formula & symmetry & system & theory & remark & log₁₀ solubility of S (S/host atomic ratio) at 100 °C & log₁₀ solubility of S (S/host atomic ratio) at 400 °C & log₁₀ solubility of S (S/host atomic ratio) at 800 °C \\
\hline
AuAl2 & Fm-3m & interstitial S, S takes a site of Au and pushes that atom out, under 1 bar each of H2S and H2, if no compound forms & RPBE on rescaled r2SCAN geometries & not checked against measurements; the lowest interstitial has a host atom off its site, which may take a high barrier to reach; in the undisturbed crystal it would dissolve less, bind to vacancies more strongly and perhaps move faster & -30.6 & -17.8 & -11.7 \\
WSi$_{2}$ & I4/mmm & sulfur interstitial defect (S$_{i}$), S$_{2}$ partial pressure of 1 bar, provided no compound precipitates & r2SCAN+rVV10 on rescaled r2SCAN geometries & not checked against measurements & -93.1 & -53.9 & -35.7 \\
Ta$_{2}$N & P-31m & sulfur interstitial defect (S$_{i}$), S kicks out one N and occupies its site, S$_{2}$ partial pressure of 1 bar, neglecting compound formation & RPBE on rescaled r2SCAN geometries & not checked against measurements; the lowest interstitial has a host atom off its site, which may take a high barrier to reach; in the undisturbed crystal it would dissolve less, bind to vacancies more strongly and perhaps move faster & -39.3 & -24.2 & -17.2 \\
Pt & Fm-3m & bound vacancy–sulfur pair, equilibrated vacancies, P_S$_{2}$ = 1 bar, provided no compound phase forms & r2SCAN+rVV10 on rescaled r2SCAN geometries & not checked against measurements; run without spin, though r2SCAN would give the crystal moments & -9.7 & -7.1 & -5.8 \\